Calculated properties

DFT-HSE06 gives ScAlSe₂Te (Imm2, no. 44) an energy of mixing from Sc2Se2Te and Al2Se2Te in the Immm structure of 33.94 meV/atom. MACE-MPA-0 (machine-learned potential) predicts that ScAl₃Se₄Te₂ (C2, no. 5) (remark: doubtful: the cell and its end members may not have kept one structure) has an energy of mixing from Sc2Se2Te and Al2Se2Te in the Immm structure of 12.28 meV/atom.